First-principles data

crystal; space group; functional; theoretical smallest direct gap [eV]
Cs2AuBi; #63; DD-RSH-CAM; 1.416